compound & symmetry & system & functional & result \\
\hline
ordered Ga$_{0.25}$Al$_{0.75}$P & No. 215 & lithium substituting for gallium, an ordered alloy & DD-RSH-CAM & closest lithium–phosphorus distance, charge state -2 2.39 Å; lithium displacement from the lattice site in the -2 charge state 0.01 Å \\
ordered In$_{0.25}$Al$_{0.75}$P & No. 215 & lithium substituting for aluminum, an ordered alloy & DD-RSH-CAM & closest lithium–phosphorus distance, charge state +4 2.52 Å; lithium displacement from the lattice site in the +4 charge state 2.44 Å; closest lithium–phosphorus distance, charge state +2 2.51 Å; lithium displacement from the lattice site in the +2 charge state 2.52 Å; closest lithium–phosphorus distance, charge state 0 2.45 Å; lithium displacement from the lattice site in the 0 charge state 0.01 Å \\